Simulation summary

Formula & Space group & Functional & Result \\
\hline
Ca$_{3}$EuPt$_{2}$Si$_{6}$ & P6/mmm, #191 & DFT-r2SCAN & Drude plasma energy ħΩ_p 2.42 eV; rms Fermi velocity ⟨v_F²⟩^(1/2) 4.33 ×10⁵ m/s; resistivity–mean free path product (ρλ) 39.4 ×10⁻¹⁶ Ω m²; smallest principal plasma frequency 2.35 eV; largest intraband plasma frequency 2.45 eV; ρλ along the most favorable axis 34.8 ×10⁻¹⁶ Ω m² \\
NpB4 & P4/mbm & DFT-r2SCAN & Drude plasma energy ħΩ_p 2.30 eV; rms Fermi velocity ⟨v_F²⟩^(1/2) 3.21 ×10⁵ m/s; resistivity–mean free path product (ρλ) 31.6 ×10⁻¹⁶ Ω m²; smallest principal plasma frequency 2.10 eV; largest intraband plasma frequency 2.65 eV; ρλ along the most favorable axis 24.3 ×10⁻¹⁶ Ω m² \\
Ti$_{4}$Ir$_{2}$N & Fd-3m, #227 & DFT-r2SCAN & Drude plasma energy ħΩ_p 1.87 eV; rms Fermi velocity ⟨v_F²⟩^(1/2) 1.39 ×10⁵ m/s; resistivity–mean free path product (ρλ) 23.8 ×10⁻¹⁶ Ω m²; spin polarisation of the current -1 % \\
Sr2Zn3Ga5 & Ibam & DFT-r2SCAN & Drude plasma energy ħΩ_p 4.92 eV; rms Fermi velocity ⟨v_F²⟩^(1/2) 7.79 ×10⁵ m/s; resistivity–mean free path product (ρλ) 16.8 ×10⁻¹⁶ Ω m²; smallest principal plasma frequency 4.65 eV; largest intraband plasma frequency 5.22 eV; ρλ along the most favorable axis 15.3 ×10⁻¹⁶ Ω m² \\
Ag$_{7}$ZnGa$_{2}$Sn$_{2}$ & Cmmm, #65 & DFT-r2SCAN & Drude plasma energy ħΩ_p 7.22 eV; rms Fermi velocity ⟨v_F²⟩^(1/2) 11.1 ×10⁵ m/s; resistivity–mean free path product (ρλ) 10.8 ×10⁻¹⁶ Ω m²; smallest principal plasma frequency 6.67 eV; largest intraband plasma frequency 8.04 eV; ρλ along the most favorable axis 9.00 ×10⁻¹⁶ Ω m² \\
Ca$_{2}$IrCuN & P4/mmm, #123 & DFT-r2SCAN & Drude plasma energy ħΩ_p 4.75 eV; rms Fermi velocity ⟨v_F²⟩^(1/2) 6.67 ×10⁵ m/s; resistivity–mean free path product (ρλ) 15.4 ×10⁻¹⁶ Ω m²; smallest principal plasma frequency 2.99 eV; largest intraband plasma frequency 7.07 eV; ρλ along the most favorable axis 7.32 ×10⁻¹⁶ Ω m² \\
Ag$_{7}$Zn$_{4}$Al & C2/m, #12 & DFT-r2SCAN & Drude plasma energy ħΩ_p 8.28 eV; rms Fermi velocity ⟨v_F²⟩^(1/2) 13.0 ×10⁵ m/s; resistivity–mean free path product (ρλ) 9.53 ×10⁻¹⁶ Ω m²; smallest principal plasma frequency 7.81 eV; largest intraband plasma frequency 8.59 eV; ρλ along the most favorable axis 8.96 ×10⁻¹⁶ Ω m² \\
VMo$_{4}$Cr & P4/mmm, #123 & DFT-r2SCAN & Drude plasma energy ħΩ_p 7.04 eV; rms Fermi velocity ⟨v_F²⟩^(1/2) 7.11 ×10⁵ m/s; resistivity–mean free path product (ρλ) 7.51 ×10⁻¹⁶ Ω m²; smallest principal plasma frequency 6.83 eV; largest intraband plasma frequency 7.14 eV; ρλ along the most favorable axis 7.50 ×10⁻¹⁶ Ω m² \\
W$_{2}$CoP$_{3}$ & C2/m, #12 & DFT-r2SCAN & Drude plasma energy ħΩ_p 2.36 eV; rms Fermi velocity ⟨v_F²⟩^(1/2) 2.62 ×10⁵ m/s; resistivity–mean free path product (ρλ) 25.1 ×10⁻¹⁶ Ω m²; smallest principal plasma frequency 1.96 eV; largest intraband plasma frequency 2.93 eV; ρλ along the most favorable axis 17.2 ×10⁻¹⁶ Ω m² \\
LaYbSe$_{3}$ & Cmcm, #63 & r2SCAN+rVV10 & Drude plasma energy ħΩ_p 0.55 eV; rms Fermi velocity ⟨v_F²⟩^(1/2) 1.23 ×10⁵ m/s; resistivity–mean free path product (ρλ) 272 ×10⁻¹⁶ Ω m²; smallest principal plasma frequency 0.45 eV; largest intraband plasma frequency 0.64 eV; ρλ along the most favorable axis 225 ×10⁻¹⁶ Ω m² \\
Ba$_{2}$Au$_{7}$Zn$_{12}$ & P-6, #174 & DFT-r2SCAN & Drude plasma energy ħΩ_p 4.12 eV; rms Fermi velocity ⟨v_F²⟩^(1/2) 6.88 ×10⁵ m/s; resistivity–mean free path product (ρλ) 21.7 ×10⁻¹⁶ Ω m²; smallest principal plasma frequency 3.08 eV; largest intraband plasma frequency 5.66 eV; ρλ along the most favorable axis 11.8 ×10⁻¹⁶ Ω m² \\
Ir3Sn4 & R-3m & DFT-r2SCAN & Drude plasma energy ħΩ_p 5.20 eV; rms Fermi velocity ⟨v_F²⟩^(1/2) 7.40 ×10⁵ m/s; resistivity–mean free path product (ρλ) 14.5 ×10⁻¹⁶ Ω m²; smallest principal plasma frequency 2.76 eV; largest intraband plasma frequency 6.06 eV; ρλ along the most favorable axis 10.7 ×10⁻¹⁶ Ω m² \\
Li2YIn & Fm-3m & DFT-r2SCAN & Drude plasma energy ħΩ_p 2.06 eV; rms Fermi velocity ⟨v_F²⟩^(1/2) 3.75 ×10⁵ m/s; resistivity–mean free path product (ρλ) 47.3 ×10⁻¹⁶ Ω m² \\
Fe$_{4}$Ni$_{15}$Ge & P4/mmm, #123 & DFT-r2SCAN & Drude plasma energy ħΩ_p 4.55 eV; rms Fermi velocity ⟨v_F²⟩^(1/2) 3.82 ×10⁵ m/s; resistivity–mean free path product (ρλ) 12.7 ×10⁻¹⁶ Ω m²; smallest principal plasma frequency 3.99 eV; largest intraband plasma frequency 4.80 eV; ρλ along the most favorable axis 11.1 ×10⁻¹⁶ Ω m² \\
Rh$_{5}$PdIn$_{6}$ & Cmmm, #65 & DFT-r2SCAN & Drude plasma energy ħΩ_p 4.78 eV; rms Fermi velocity ⟨v_F²⟩^(1/2) 5.18 ×10⁵ m/s; resistivity–mean free path product (ρλ) 13.0 ×10⁻¹⁶ Ω m²; smallest principal plasma frequency 4.23 eV; largest intraband plasma frequency 5.19 eV; ρλ along the most favorable axis 10.3 ×10⁻¹⁶ Ω m² \\
La5Au2 & C2/c & DFT-r2SCAN & Drude plasma energy ħΩ_p 1.88 eV; rms Fermi velocity ⟨v_F²⟩^(1/2) 2.11 ×10⁵ m/s; resistivity–mean free path product (ρλ) 31.7 ×10⁻¹⁶ Ω m²; smallest principal plasma frequency 1.77 eV; largest intraband plasma frequency 1.96 eV; ρλ along the most favorable axis 28.9 ×10⁻¹⁶ Ω m² \\
MnAl$_{3}$ & Pmmn, #59 & DFT-r2SCAN & Drude plasma energy ħΩ_p 2.08 eV; rms Fermi velocity ⟨v_F²⟩^(1/2) 3.28 ×10⁵ m/s; resistivity–mean free path product (ρλ) 41.8 ×10⁻¹⁶ Ω m²; smallest principal plasma frequency 1.27 eV; largest intraband plasma frequency 2.73 eV; ρλ along the most favorable axis 28.8 ×10⁻¹⁶ Ω m² \\
Zr$_{3}$Mo & Imm2, #44 & DFT-r2SCAN & Drude plasma energy ħΩ_p 4.42 eV; rms Fermi velocity ⟨v_F²⟩^(1/2) 4.46 ×10⁵ m/s; resistivity–mean free path product (ρλ) 11.7 ×10⁻¹⁶ Ω m²; smallest principal plasma frequency 3.46 eV; largest intraband plasma frequency 5.14 eV; ρλ along the most favorable axis 8.51 ×10⁻¹⁶ Ω m² \\
DyFeC$_{2}$ & Amm2, #38 & DFT-r2SCAN & Drude plasma energy ħΩ_p 0.93 eV; rms Fermi velocity ⟨v_F²⟩^(1/2) 1.71 ×10⁵ m/s; resistivity–mean free path product (ρλ) 112 ×10⁻¹⁶ Ω m²; smallest principal plasma frequency 0.83 eV; largest intraband plasma frequency 0.98 eV; ρλ along the most favorable axis 105 ×10⁻¹⁶ Ω m² \\
Sc$_{5}$Co$_{2}$Al$_{4}$ & Pbam, #55 & DFT-r2SCAN & Drude plasma energy ħΩ_p 2.65 eV; rms Fermi velocity ⟨v_F²⟩^(1/2) 3.30 ×10⁵ m/s; resistivity–mean free path product (ρλ) 24.4 ×10⁻¹⁶ Ω m²; smallest principal plasma frequency 1.68 eV; largest intraband plasma frequency 3.55 eV; ρλ along the most favorable axis 15.1 ×10⁻¹⁶ Ω m² \\
Ag3IrI2Cl6 & #12 & r2SCAN+rVV10 & Drude plasma energy ħΩ_p 1.94 eV; rms Fermi velocity ⟨v_F²⟩^(1/2) 2.21 ×10⁵ m/s; resistivity–mean free path product (ρλ) 32.0 ×10⁻¹⁶ Ω m²; smallest principal plasma frequency 1.03 eV; largest intraband plasma frequency 2.52 eV; ρλ along the most favorable axis 21.4 ×10⁻¹⁶ Ω m² \\
La$_{3}$Mg$_{3}$Pd$_{2}$Au & P-62m, #189 & DFT-r2SCAN & Drude plasma energy ħΩ_p 3.32 eV; rms Fermi velocity ⟨v_F²⟩^(1/2) 3.96 ×10⁵ m/s; resistivity–mean free path product (ρλ) 18.9 ×10⁻¹⁶ Ω m²; smallest principal plasma frequency 2.75 eV; largest intraband plasma frequency 4.23 eV; ρλ along the most favorable axis 12.2 ×10⁻¹⁶ Ω m² \\
La$_{9}$Ga$_{4}$ & I4/m, #87 & DFT-r2SCAN & Drude plasma energy ħΩ_p 1.83 eV; rms Fermi velocity ⟨v_F²⟩^(1/2) 2.13 ×10⁵ m/s; resistivity–mean free path product (ρλ) 33.4 ×10⁻¹⁶ Ω m²; smallest principal plasma frequency 1.61 eV; largest intraband plasma frequency 1.93 eV; ρλ along the most favorable axis 30.6 ×10⁻¹⁶ Ω m² \\
Sr$_{2}$PtCuP$_{2}$ & P-6m2, #187 & DFT-r2SCAN & Drude plasma energy ħΩ_p 3.72 eV; rms Fermi velocity ⟨v_F²⟩^(1/2) 6.72 ×10⁵ m/s; resistivity–mean free path product (ρλ) 27.3 ×10⁻¹⁶ Ω m²; smallest principal plasma frequency 0.45 eV; largest intraband plasma frequency 4.55 eV; ρλ along the most favorable axis 18.6 ×10⁻¹⁶ Ω m² \\